DFT results

Q: What does PBE give for YScH6O6 in #174 (remark: doubtful: it includes the strain energy of another functional's geometry)?
A: The ΔEf is -1.86 eV atom⁻¹.

Task: estimate the PBEsol result for CuAu-I Al0.5In0.5As (+0.8% uniaxial deformation along [110]).
Answer: unit cell dimension a 4.169 Å, lattice constant c 5.857 Å, mass density 4.757 g cm⁻³, average nearest-neighbor distance 2.514 Å, distance from indium to the closest atom in its first coordination shell 2.619 Å and longest In–neighbour distance in the first coordination sphere 2.619 Å

Q: What does PBEsol give for LiCd2Al2 in #129?
A: The mass density is 4.533 g cm⁻³, the average nearest-neighbor distance is 2.769 Å, the unit cell dimension a is 4.036 Å, the lattice constant c is 12.85 Å and the mean radius of the first coordination shell around the cadmium site is 2.867 Å.

Task: estimate the RPBE result for Cu2InGaO4 in #164 (remark: doubtful: the gap is so narrow that the bands may be inverted).
Answer: hole eff. mass (directional harmonic avg.) 3.443 m_0